- Y4Sb2PBi [P4/mmm]: LAK (remark: doubtful: it includes the strain energy of another functional's geometry) energy of mixing from Y4Sb3Bi and Y4P3Bi in the Pm-3m structure 55.35 meV/atom